First-principles data

When PtGeS [Pca21] is calculated with r2SCAN, the Debye sound velocity is 3.30 km s⁻¹, the longitudinal sound velocity along the fastest direction is 5.63 km s⁻¹, the speed of the slowest acoustic mode in its slowest direction is 2.68 km s⁻¹, the polycrystalline acoustic impedance is 50.4 MRayl and the minimum lattice thermal conductivity at room temperature (Cahill model) is 0.85 W/(m·K).
We ran r²SCAN+rVV10 on HgYNaS3 [P21/m] and found that its static dielectric constant ε0 is 14.
When Sr4As2O [I4/mmm] is calculated with r²SCAN+rVV10 (remark: without LO-TO splitting), the maximum zone-center phonon frequency (no LO-TO splitting) is 367 cm⁻¹.
We ran r2SCAN on NiHfS2 [P21/m] and found that its formation energy from the elements is -1.3 eV per atom.
When double perovskite ScNaCs2Cl6 [Fm-3m] is calculated with HSE06+D3, the mean atomic volume is 28 Å3/atom.
When Li2BaSrBi2 [P-3m1] is calculated with r²SCAN+rVV10, the electron effective mass is 0.39 m0.
We ran r²SCAN+rVV10 on KBeF3 [Cmc21] and found that its total magnetic moment per atom is 0.0 μ_B/atom.
We ran r²SCAN+rVV10, at 0 K, by one route on NbKOBr4 [C2] and found that its spontaneous polarization is 18.7 μC/cm².
We ran r²SCAN+rVV10 on HgAg2SiTe4 [P-42m] and found that its formation energy from the elements is -0.1 eV per atom.
We ran PBEsol on LaOs2Si2 [I4/mmm] and found that its ρ(300 K) is 17 uOhm cm.
When AlGeTe3 [P-1] is calculated with r²SCAN+D4, the mean atomic volume is 33 Å3/atom.
When AlInAg4Ho2 [P4/mmm] is calculated with r2SCAN (remark: 4f levels left out), the computed band gap is 0.0 eV.
When WOBr3 [P42nm] is calculated with HSE06, the computed smallest direct band-gap energy Eg,dir is 1.36 eV.
When TcAlSrO6 [F-43m] is calculated with r2SCAN, the formation energy from the elements is -2.3 eV per atom.
When Mn3B4 [Immm] is calculated with r2SCAN, the formation energy from the elements is -0.4 eV per atom. When it is measured, the formation enthalpy is -236.4 kJ/mol, or -0.35 eV/atom (orthorhombic, 298 K).
When ZnNbTi2C [P4/mmm] is calculated with PBE, the total magnetic moment per atom is 0.0 μ_B/atom.